Calculated properties

[r²SCAN + Landauer transport] Mn substituting for Al at the Σ9 (221)[1-10] symmetric tilt grain boundary in CsCl-type RuAl, 3.75 solute atoms per nm² (remark: this method missed its lab check on pure metals' clean boundaries; the solute hardly binds there; the solute's site lies off the boundary plane; what a magnetic solute adds depends strongly on the functional; may not be converged): AR_↑ = 2.45 fΩ m², specific resistance, ↓ spin channel only = 2.22 fΩ m²
[LDA + Landauer transport] Ni solute at the fcc Rh Σ3 (111)[1-10] STGB (coherent twin), substitutional solute on the Rh site, 5.33 atoms nm⁻² (remark: the same calculation in r2SCAN missed its lab check on pure metals' clean boundaries; what a magnetic solute adds depends strongly on the functional; the functionals differ on the solute's moment; may not be converged; its magnetic state is unsure): AR_↑ = 0.374 fΩ m², specific resistance, ↓ spin channel only = 0.374 fΩ m²